Crystal  Space group  System  Theory  Remark  Electron affinity [eV]
Tl6TeO6(0001) surface  R-3  t_film = 11.2 Å  WC  -  2.6
Mo4SSe7  Cm  2D slab, N = 2 layers  DFT (LDA)  doubtful  4.1